1. C2H5OH on the adsorbate-free TaC(100) surface, associative (non-dissociative) adsorption at 0.78 nm⁻²: rev-vdW-DF2 d_min(O_ads-Ta_surf) 2.31 Å